DFT results

compound	space group	case	measured	functional	remark	result
additional tantalum atom in the amorphous SiO2 matrix	-	mean over cells' lowest sites	-	PBEsol on r2SCAN geometries	not checked against measurements; a learned potential made the glass	ε(+3/+2) − Ev 1.13 eV; ε(+2/+1) − Ev 1.74 eV; ε(+1/0) − Ev 3.01 eV
zinc(II) oxide	-	substitutional Ni on the Zn site (NiZn), net spin 3 μB at charge +1 and 2 μB at charge 0	ZnO (P63mc): defect level below the conduction band 0.036 eV (single crystal, for Ni, donor, Ni 7.0e17 cm-3, Hall effect vs temperature)	DD-r2SCAN	-	ε(+1/0) − Ev 1.28 eV; Ec − ε(+1/0) 2.07 eV
C	Fd-3m	Ge on C's site next to Mg on C's site, net spin 1 μB at charge -1 and 0 μB at charge -2	-	r²SCAN	it has rearranged away from the named sites; the pair isn't bound at some charges; one charge would lose its carrier to a band; this method missed its lab check	ε(−1/−2) − Ev 4.37 eV; Ec − ε(−1/−2) -0.01 eV
additional titanium atom in the amorphous SiO2 matrix	-	mean over cells' lowest sites	-	DD-PBE0 on r2SCAN geometries	not checked against measurements; a learned potential made the glass	ε(+3/+2) − Ev 3.30 eV; ε(+2/+1) − Ev 5.73 eV
In_Te defect in a free-standing 2H-MoTe2 monolayer	-	-	-	HSE	a charge is only barely stable; such values missed their lab check	ε(+1/0) − Ev 0.13 eV; Ec − ε(+1/0) 1.44 eV; absolute (+1/0) transition level (vacuum level = 0) -5.09 eV
monoclinic zirconium dioxide	P21/c, monoclinic	substitutional C on the O site next to substitutional Sr on the Zr site (CO–SrZr), in its lowest form at each charge	-	HSE	its two charges lie on unlike sites or axes; not checked against measurements	ε(0/−1) − Ev 3.34 eV; dε(0/-1)/dP, referenced to the VBM 14 meV/GPa; pressure coefficient of the depth of the (0/-1) charge transition level below the conduction band edge -17 meV/GPa
tetragonal STO	I4/mcm, tetragonal	substitutional Tc on the Ti site (TcTi), net spin 1 μB at charge +2 and 2 μB at charge +1	-	HISS	depends on the cell's size; may include a distortion of the host itself; this method missed its lab check	ε(+2/+1) − Ev 1.56 eV; Ec − ε(+2/+1) 2.50 eV
aluminum nitride	-	substitutional Sc on the Al site next to a missing Al atom (ScAl–VAl), net spin 1 μB at charge -2 and 0 μB at charge -3, in a metastable form at charge -2	-	r²SCAN	this method missed its lab check	ε(−2/−3) − Ev 2.27 eV; Ec − ε(−2/−3) 2.64 eV